First-principles data

Calculations on Y2AgAuS4 [P-6m2] with r2SCAN+rVV10 yield an electron density of states mass of 2.3 m_e, an effective density of conduction states at 300 K of 9e+19 per cm³, a distance to the next conduction band of 0.43 eV, a hole mass of 0.70 m_e, a hole density of states mass of 1.1 m_e and an effective density of valence states at 300 K of 2.8e+19 per cm³.

Calculations on BiO2 [C2/c] with r2SCAN meta-GGA yield a hole mass (at 3° from the normal to the ab plane) of 1.7 m_e, a hole mass (along b) of 5.3 m_e and a hole mass (at 3° from a) of 5.3 m_e.